Crystal  Space group  Theory  Width of the hyperbolic energy window [eV]  CIELAB chroma C*ab  L*  a*  b* (yellowness/blueness)  Minimum ħω_p over polarizations [eV]
tetragonal Na2Hg3PbBi4  P4/mmm  r2SCAN+rVV10  0.00  3  93  0.00  3  4.82